crystal & system & theory & remark & shortest Nb-O distance (Nb with 6 neighbors) [Å] & longest Nb-O distance (Nb with 6 neighbors) [Å] & shortest Nb-Br distance (Nb with 6 neighbors) [Å] & longest Nb-Br distance (Nb with 6 neighbors) [Å] \\
\hline
an NbOI2-type monolayer of NbOBr2 & relaxed from a polar start & r²SCAN+rVV10 & not checked against measurements & 1.82 & 2.05 & 2.59 & 2.68 \\